Q: What does r2SCAN meta-GGA give for an additional atom of indium in MoSi2 (space group No. 139) (on a Si site, having kicked out the Si atom)?
A: The magnetic moment of In is 0 μB, the relaxation volume is 28.1 Å³, the shortest In-Si distance is 2.58 Å and the shortest In-Mo distance is 2.68 Å.